Computed values

| compound | space group | theory | result |
|---|---|---|---|
| monoclinic B4O5S | C2 | PBE | D_calc 0.79 g cm⁻³; energy above the convex hull of competing phases -5 meV per atom; E_coh 6.43 eV/atom |
| tetragonal Li7H3O2 | I4/mmm | r2SCAN | D_calc 1.18 g cm⁻³; energy above the convex hull of competing phases 109 meV per atom; E_coh 3.09 eV/atom |
| rhombohedral K4CdAs2 | R-3m | r2SCAN | magnetization M 0.00 μ_B/atom |
| orthorhombic YCoGa2 | Cmmm | r2SCAN | D_calc 6.73 g cm⁻³; energy above the convex hull of competing phases 51 meV per atom; E_coh 4.16 eV/atom; N(EF) 0.70 per eV per atom |